{"compound": "Ga1 Mn3", "space_group": "Pm-3n, No. 223", "experimental value": "Ga1 Mn3 (D0_22, I4/mmm): saturation moment per atom 0.1 μB", "method": "DFT-LDA", "remark": "not the ground state; doubtful", "magnetization M [μB per atom]": 0.00}